First-principles data

According to PET-OMat-S+D3(BJ) (machine-learned potential), Mg₅S₃SeTe in Imm2 has a min. optical phonon freq. at Γ (imag. as negative) of 40.97 cm-1. According to PET-MAD-S 1.6+D3(BJ) (machine-learned potential), Y2Sc3Al2N7 in R3m has an elastic constant C44 of 152.4 GPa, a Hill-averaged Poisson ratio of 0.205, a longitudinal sound velocity vl (polycrystalline) of 8.853 km/s, a polycrystalline transverse sound velocity of 5.392 km/s and a Debye temperature from elastic constants of 792.6 K. At the r2SCAN meta-GGA level, Rb₃Sr in Pm-3m shows a formation energy from the elements of 0.13 eV per atom. At the PET-MAD-S 1.6 (machine-learned potential) level, BAl3As4 in Amm2 shows a formation energy from the elements of -0.32 eV per atom. According to DFT (PBE), CsNaPb2F6 in R3 has a directional harmonic mean hole mass ⟨1/mh*⟩⁻¹ of 0.840 m_0, an isotropic shear modulus μ (Hill approximation) of 10.61 GPa, a Young's modulus (Voigt–Reuss–Hill average) of 28.66 GPa, an elastic constant C11 of 47.12 GPa and an elastic constant C12 of 29.09 GPa. At the DFT (PBEsol) level, ZrNbCN in R3m (+3% uniaxial strain along [11-20]) shows a mean strain normal to the load axis of -0.750 %. At the r2SCAN meta-GGA level, LiPt₆Zn in P4/mmm shows a formation energy from the elements of -0.40 eV per atom. According to WC, FeNbO₆Pb₂ in P4/mmm (under biaxial strain of +1% in the (100) plane) has an average DOS within approximately ±0.2 eV of the Fermi level of 0.234 states/eV per atom, a spin polarisation in the vicinity of the Fermi level of -50.10 % and a largest local magnetic moment (spin contribution) of 3.622 μB. As measured, unstrained PbFe0.5Nb0.5O3 (alloy, rhombohedral perovskite, R3) has an ordered moment of 0.8 μB (polycrystal, for Fe, 77 K, neutron diffraction). According to PET-MAD-S 1.6 (machine-learned potential), AuCs in Pm-3m (remark: without LO-TO splitting) has a highest optical phonon frequency at Γ of 58 cm-1. According to PET-MAD-S 1.6+D3(BJ) (machine-learned potential), Al₃AsSb₂ in P3m1 (under biaxial strain of -3% in the (11-20) plane) has a volume of 25.8 Å3/atom. At the DFT (PBEsol) level, AlLa₂O₆Ru in P4/mmm (P = 4.5 GPa) shows a lattice parameter along the a axis of 3.827 Å, a lattice constant c of 7.639 Å, a mass density of 7.448 g/cm^3, a ⟨dNN⟩ of 2.043 Å, a shortest center-to-vertex distance in the Al coordination polyhedron of 1.828 Å and a maximum distance from Al to its first-shell neighbors of 1.914 Å. At the HSE06@PBE level, ZrSi3O8 in C2/m shows a calculated Eg (direct) of 5.213 eV. At the PET-OMAD-S (machine-learned potential) level, B2 BrCs (under biaxial strain of -2.4% in the (110) plane) shows an energy difference ΔE with respect to the unstrained lattice of 4.651 meV per atom and an average in-plane stress (tensile positive) of -0.873 GPa. At the DFT-LDA level, BaNaSi₄ in P2/m shows an average DOS within approximately ±0.2 eV of the Fermi level of 0.349 states/eV per atom. According to SCAN, Mo3ReS8 in P-6m2 (at 0.5 GPa) has a calculated VBM–CBM gap of 0.00 eV. At the PBE+D3(BJ) level, Te₄TiZr in Cmc2₁ shows a volume of 26.1 Å3/atom.